First-principles data

PH<sub>2</sub>(ads) → PH(ads) + H(ads) on Si-terminated RhSi(011) (MnP type, axes b < a < c) was studied in rev-vdW-DF2 (remark: not checked against measurements), where its reaction energy relative to isolated adsorbed species, without coadsorbate interactions equals -0.16 eV.

The reaction Br* + H* → HBr(g) (recombinative desorption) at two neighbouring rebonded atoms at a step's foot (Si-Br and Ge-H) on otherwise Cl-covered Si(001)-2×1 with rebonded SB steps (4.73 nm² cell) was studied in HSE06-D3(BJ)//r2SCAN+rVV10 with a CCSD(T) cluster correction (remark: not checked against measurements), where its pre-desorption reaction energy (to adsorbed products) equals 2.38 eV.

the elementary step CCHCHCHCCHC* + O* → CCHCCHCHCC* + OH* on Ru(10-11) was studied in RPBE//rev-vdW-DF2 (remark: not checked against measurements), where its reaction energy relative to isolated adsorbed species, without coadsorbate interactions equals 0.76 eV.

Within RPBE//rev-vdW-DF2, SiH<sub>2</sub>Cl* → SiH<sub>2</sub>* + Cl* on Mo(321) (remark: not checked against measurements) is found to have a reaction energy relative to isolated adsorbed species, without coadsorbate interactions of -1.06 eV.

SiH<sub>2</sub>F(ads) → SiHF(ads) + H(ads) on Si-terminated Mo<sub>5</sub>Si<sub>3</sub>(110) was studied in optB88-vdW//rev-vdW-DF2 (remark: not checked against measurements), where its reaction energy relative to isolated adsorbed species, without coadsorbate interactions equals -0.01 eV.

the reaction AlH(acac)* → Al(acac)* + H* on Al-terminated RuAl(100) (acac: acetylacetonate) was studied in r2SCAN+rVV10//rev-vdW-DF2 (remark: this method puts whole depositions too far uphill), where its reaction energy relative to isolated adsorbed species, without coadsorbate interactions equals 1.07 eV.

Within RPBE//r2SCAN+rVV10, the reaction Mg(C5H5)2(g) + H* → MgC5H5* + C5H6(g) (exchange with a surface group; the molecule's C atom bonds to the surface group's H atom, and the rest of the molecule stays on the surface) at a surface Al atom on H-terminated AlN(0001) (H on three top atoms in four, 1.00 nm² cell) (remark: not checked against measurements; the product isn't quite the equation's) is found to have a ΔE<sub>rxn</sub> from the separated reactants to the adsorbed products, prior to desorption of -0.96 eV.

The reaction [CH3S]* + Ru(tmm)(CO)3 → [CH3S]Ru(tmm)(CO)2* + CO (Ru(tmm)(CO)3 = tricarbonyl(trimethylenemethane)ruthenium) at a full inhibitor layer of methanethiol (bound by MeSH → CH3S* + ½ H2; 6.1 per nm²) on clean Cu(111) surface (1.48 nm² cell) was studied in r2SCAN+rVV10 (remark: not checked against measurements), where its ΔE, separated reactants → adsorbed products equals 0.95 eV and its E(separated products) − E(separated reactants) equals 0.98 eV.

The reaction Si-O + H2 → Si-H + H-O of one molecule with one Si-O bond in methyl-terminated OSG (SiCOH) with Me/Si ≈ 0.33 (Si<sub>30</sub>C<sub>10</sub>O<sub>55</sub>H<sub>30</sub> cell) (at one 1.61 Å bond picked as typical, with the attacked Si bonded to 4 O, and the leaving O to 2 Si at an angle of 132° to the bond) was studied in r2SCAN on r2SCAN+rVV10 geometries (remark: the same calculation in r2SCAN+rVV10 missed its lab check on reaction energies; the glass is a bond-switching model), where its overall reaction energy from the free gas molecule and guest-free glass to the product (negative if downhill) equals 1.67 eV.

The reaction Mo(PhEt)2 → C16H19Mo* + H* (by C-H scission, on the surface's metal atoms; Mo(PhEt)2 = bis(ethylbenzene)molybdenum) at a full inhibitor layer of ethanol (bound by EtOH → C2H5O* + ½ H2; 6.7 per nm²) on bare (100) face of TiN (1.78 nm² cell) was studied in optB88-vdW//r2SCAN+rVV10 (remark: not checked against measurements; other bonds change too), where its ΔE, separated reactants → adsorbed products equals 1.82 eV.

Within rev-vdW-DF2, the elementary step SiHCl<sub>2</sub>* → SiCl<sub>2</sub>* + H* on the Si-terminated (011) surface of PtSi (axes b < a < c) (remark: not checked against measurements) is found to have a reaction energy relative to isolated adsorbed species, without coadsorbate interactions of -0.33 eV.

Within ωB97M-V//r2SCAN+rVV10, the reaction [C4H9O3P]H* + Hf(OtBu)4 → [C4H9O3P]Hf(OtBu)3* + tBuOH (Hf(OtBu)4 = tetrakis(tert-butoxo)hafnium) at a full inhibitor layer of butylphosphonic acid (bound by BuPO3H2 + OH* → PC4H10O3* + H2O; 3.4 per nm²), less one molecule per cell, on a-SiO<sub>2</sub> (4.1 OH/nm²) (1.45 nm² cell) (remark: not checked against measurements; a chelated product may be lower; one patch of a glass that a learned potential made; the slab has a lower form) is found to have a ΔE, separated reactants → adsorbed products of -2.58 eV and an E(separated products) − E(separated reactants) of -1.58 eV.

The reaction [C5H7O2]* + HfCl4 → Cl* + [C5H7O2]HfCl3* at a full inhibitor layer of acetylacetone (enol) (bound by Hacac → C5H7O2* + ½ H2; 2.7 per nm²), less one molecule per cell, on clean Co(0001) surface (1.47 nm² cell) was studied in optB88-vdW//r2SCAN+rVV10 (remark: not checked against measurements), where its ΔE, separated reactants → adsorbed products equals -2.04 eV.

the surface reaction Al(CH<sub>3</sub>)<sub>3</sub>Cl(ads) + NiCl(ads) → Al(CH<sub>3</sub>)<sub>2</sub>Cl(ads) + Ni(CH<sub>3</sub>)Cl(ads) on Al/Ni-terminated NiAl(110) was studied in r2SCAN+rVV10//rev-vdW-DF2 (remark: this method puts whole depositions too far uphill), where its reaction energy relative to isolated adsorbed species, without coadsorbate interactions equals -1.04 eV.

the reaction TiI4* + Si* → TiI3* + SiI* on Si/Ti-terminated C54-TiSi2(131) (axes a < b < c) was studied in rev-vdW-DF2 (remark: this method puts whole depositions too far uphill; the surface itself rearranges), where its reaction energy relative to isolated adsorbed species, without coadsorbate interactions equals 0.61 eV.

Within rev-vdW-DF2, Al(CH<sub>3</sub>)<sub>3</sub>Cl(a) + Rh(CO)<sub>2</sub>(a) → Al(CH<sub>3</sub>)<sub>2</sub>Cl(a) + Rh(CH<sub>3</sub>)(CO)<sub>2</sub>(a) on a Rh(111) surface (remark: this method puts whole depositions too far uphill; a pose with a barely broken bond is lower) is found to have a reaction energy relative to isolated adsorbed species, without coadsorbate interactions of -1.16 eV.

The reaction Si-O + HCl → Si-Cl + H-O of one molecule with one Si-O bond in organosilicate glass (SiCOH) with 25% of its bridges as Si-CH<sub>2</sub>-Si (Si<sub>32</sub>C<sub>16</sub>O<sub>48</sub>H<sub>32</sub> model) (at one 1.63 Å bond picked for a low transition state, with the attacked Si bonded to 2 O and 2 C, and the leaving O to 2 Si at an angle of 134° to the bond) was studied in r2SCAN+rVV10 (remark: this method missed its lab check on reaction energies; the glass is a bond-switching model; the attacked bond doesn't fully break), where its overall reaction energy from the free gas molecule and guest-free glass to the product (negative if downhill) equals 0.60 eV.

the reaction CHCHCC* → C2H2* + C2* on Al/Ir-terminated IrAl(110) was studied in optB88-vdW//rev-vdW-DF2 (remark: not checked against measurements), where its reaction energy relative to isolated adsorbed species, without coadsorbate interactions equals -0.17 eV.

The reaction C6H11O* + H2O → C6H12O + OH* at a full inhibitor layer of 3-hexyne (bound by hexyne + H* → C6H11*; 3.0 per nm²) on hydroxylated monoclinic ZrO<sub>2</sub> (-111) surface with a bridging OH density of 4.5 nm⁻² (1.33 nm² cell) was studied in HSE06-D3(BJ)//r2SCAN+rVV10 (remark: r2SCAN+rVV10 missed its lab check on layers' densities and losses), where its ΔE, separated reactants → adsorbed products equals -0.21 eV, its E(separated products) − E(separated reactants) equals 0.77 eV, its overall energy change from isolated reactants to isolated products (with annealing of the surface) equals 0.62 eV and its product desorption energy equals 0.98 eV.

C<sub>2</sub>H<sub>5</sub>* → CH<sub>3</sub>* + CH<sub>2</sub>* on Co/Si-terminated CoSi(100) was studied in optB88-vdW//rev-vdW-DF2 (remark: not checked against measurements), where its reaction energy relative to isolated adsorbed species, without coadsorbate interactions equals 0.25 eV.

the surface reaction Hf(NH<sub>3</sub>)Cl<sub>4</sub>(ads) → Hf(HCl)(NH<sub>2</sub>)Cl<sub>3</sub>(ads) on HfN(100) with Hf/N termination was studied in r2SCAN+rVV10//rev-vdW-DF2 (remark: this method puts whole depositions too far uphill; the program warned about an electronic state), where its reaction energy relative to isolated adsorbed species, without coadsorbate interactions equals 1.64 eV.

Within rev-vdW-DF2, the reaction WCl6* → WCl5* + Cl* on W(110) (remark: this method puts whole depositions too far uphill) is found to have a reaction energy relative to isolated adsorbed species, without coadsorbate interactions of -3.97 eV.

The reaction N-H* + MoCl5 → N-MoCl4* + HCl at a full inhibitor layer of benzotriazole (bound by benzotriazole + NH2* → C6H4N3* + NH3; 3.4 per nm²) on a-Si<sub>3</sub>N<sub>4</sub> with 4.3 NH<sub>2</sub>/nm² and 4.3 NH/nm² (1.16 nm² cell) was studied in r2SCAN+rVV10 (remark: not checked against measurements; its edge-sharing tetrahedra may be unusually reactive; one patch of a glass that a learned potential made; other bonds change too; the by-product is still bonded; the slab has a lower form), where its energy change on going from the separated reactants to an intermediate that retains the by-product equals 0.48 eV.

Within HSE06-D3(BJ)//r2SCAN+rVV10, the reaction AsH2* + H* → AsH* + H2(g) (elimination from an adsorbed fragment; the group's H leaves with the other site's H) at two bonded surface atoms (Si-AsH2 and Si-H) on otherwise H-covered Si(110) (1.25 nm² cell) (remark: not checked against measurements; the path's product lies well above the lowest) is found to have a reaction energy to the separated products of 2.08 eV, a reaction energy (to the adsorbed products, before desorption) of 2.04 eV and a desorption energy E<sub>des</sub> of the gaseous product of 0.04 eV.

Within optB88-vdW//rev-vdW-DF2, Ti(CH<sub>3</sub>CH(CH<sub>2</sub>)CH<sub>3</sub>)(CH<sub>3</sub>)Cl<sub>2</sub>(ad) → Ti(CH<sub>3</sub>)Cl<sub>2</sub>(ad) + CH<sub>3</sub>CH(CH<sub>2</sub>)CH<sub>3</sub>(ad) on Al<sub>3</sub>Ti(110) (Al-terminated) (remark: this method puts whole depositions too far uphill) is found to have a reaction energy relative to isolated adsorbed species, without coadsorbate interactions of 0.21 eV.

the reaction cyclo[CH2CH2CHCHCH]* → CpH* + H* on Ru/Si-terminated CsCl-type RuSi(110) was studied in rev-vdW-DF2 (remark: not checked against measurements), where its reaction energy relative to isolated adsorbed species, without coadsorbate interactions equals -0.01 eV.

The reaction Hf(NMe2)4 → HfC8H24N4(H)* (in which the surface's O-H bond parts, with what it took from the surface in brackets; Hf(NMe2)4 = tetrakis(dimethylamido)hafnium) at a full inhibitor layer of iodoethane (bound by EtI → C2H5* + I*; 1.7 per nm²) on amorphous HfO2 with 6.7 OH per nm² (1.19 nm² cell) was studied in optB88-vdW//r2SCAN+rVV10 (remark: not checked against measurements; one patch of a glass that a learned potential made; other bonds change too), where its ΔE, separated reactants → adsorbed products equals -2.20 eV.

Within optB88-vdW//rev-vdW-DF2, the reaction Si2H6* → SiH3SiH2* + H* on Si-terminated CoSi2(111) precovered with 3.6 CO per nm² (1.12 nm² cell) (remark: not checked against measurements) is found to have a reaction energy relative to isolated adsorbed species, without coadsorbate interactions of -0.43 eV.

The reaction O-H* + HfCl4 → O-HfCl3* + HCl at a full inhibitor layer of (dimethylamino)trimethylsilane (bound by SiMe3(NMe2) + H* → SiC3H9* + C2H7N; 2.5 per nm²) on amorphous Si2N2O with 1.7 NH2, 3.4 OH and 3.4 NH per nm² (1.18 nm² cell) was studied in HSE06-D3(BJ)//r2SCAN+rVV10 (remark: not checked against measurements; its edge-sharing tetrahedra may be unusually reactive; one patch of a glass that a learned potential made; the slab has a lower form), where its E(separated products) − E(separated reactants) equals 0.84 eV.

Within rev-vdW-DF2, the reaction Mo(NH)(CO)3* → Mo(CO)3* + NH* on Mo/N-terminated β-Mo2N(001) (remark: this method puts whole depositions too far uphill) is found to have a reaction energy relative to isolated adsorbed species, without coadsorbate interactions of 0.07 eV.

the reaction TaI2* → TaI* + I* on Al-terminated Al3Ta(110) was studied in RPBE//rev-vdW-DF2 (remark: this method puts whole depositions too far uphill), where its reaction energy relative to isolated adsorbed species, without coadsorbate interactions equals 0.42 eV.

Within r2SCAN+rVV10, the etch step *NbCl + *Cl → NbCl2(g) (the Nb is an adatom, and takes Cl from the terrace) on Cl-covered Nb(110) (0.8 Cl atoms per nm² on the terrace) (1.23 nm² cell) (remark: not checked against measurements; the open-shell product is less sure) is found to have a reaction energy including product desorption of 5.56 eV and a desorption energy (E<sub>des</sub>) of the gas-phase product of 5.46 eV.